crystal  system  theory  remark  result
reaction RuO(dmbd)* → Ru(dmbd)* + O* on Ru(0001)  dmbd: 2,3-dimethylbutadiene  harmonic transition-state theory on rev-vdW-DF2  this method missed its lab check on barriers  log10 kf(200 °C) in s⁻¹ 11.1; log10 kf(300 °C) in s⁻¹ 11.3; log10 kf(400 °C) in s⁻¹ 11.5; base-10 logarithm of the per-site reverse rate constant in s⁻¹ at 300 °C and unit coverages 6.2
CH₃CHCH₂* → CH₂CHCH₂* + H* on Ir(211) precovered with 3.7 O/nm²  1.09 nm² cell  harmonic transition-state theory on r2SCAN+rVV10//rev-vdW-DF2  the same calculation in rev-vdW-DF2 missed its lab check on clean surfaces' barriers; the barrier may be too high, as the path starts above the reactants' lowest state  log10 kf(200 °C) in s⁻¹ 8.4; log10 kf(300 °C) in s⁻¹ 9.1; log10 kf(400 °C) in s⁻¹ 9.5; base-10 logarithm of the per-site reverse rate constant in s⁻¹ at 300 °C and unit coverages 5.3
elementary step CH₃C(CH)O* + O* → CH₃C(C)O* + OH* on Mo(321)  -  harmonic transition-state theory on rev-vdW-DF2  this method missed its lab check on barriers  log10(kf/s⁻¹) at 200 °C, per site at unit coverages 1.3; log10(kf/s⁻¹) at 300 °C, per site at unit coverages 3.3; log10(kf/s⁻¹) at 400 °C, per site at unit coverages 4.7; base-10 logarithm of the per-site reverse rate constant in s⁻¹ at 300 °C and unit coverages 3.4
the reaction BH3* → BH2* + H* on Rh(211)  -  harmonic transition-state theory on RPBE//rev-vdW-DF2  -  log10 kf(200 °C) in s⁻¹ 12.5; log10 kf(300 °C) in s⁻¹ 12.8; log10 kf(400 °C) in s⁻¹ 13.0; base-10 logarithm of the per-site reverse rate constant in s⁻¹ at 300 °C and unit coverages 8.4; common logarithm of the reaction probability per molecule striking the surface from the gas at 300 °C 0.0
dissociation of adsorbed BH₂OC(CH₃)(CHC(CH₃)(O)) into acac* and BH₂* on Cu(111)  acac: acetylacetonate  harmonic transition-state theory on RPBE//rev-vdW-DF2  the reactant is unbound in this method, so this means little  log10 kf(200 °C) in s⁻¹ 2.6; log10 kf(300 °C) in s⁻¹ 4.4; log10 kf(400 °C) in s⁻¹ 5.7
elementary step CCHCHCHC* + O* → CCHCCHC* + OH* on Ni(111)  -  harmonic transition-state theory on optB88-vdW//rev-vdW-DF2  the same calculation in rev-vdW-DF2 missed its lab check on barriers; a much lower path may exist  log10(kf/s⁻¹) at 200 °C, per site at unit coverages -8.4; log10(kf/s⁻¹) at 300 °C, per site at unit coverages -4.6; log10(kf/s⁻¹) at 400 °C, per site at unit coverages -2.0; base-10 logarithm of the per-site reverse rate constant in s⁻¹ at 300 °C and unit coverages 3.9